Ge1 H6 Rb2 Si1 [Pm] by HISS -> calculated E<sub>gap</sub> 3.2 eV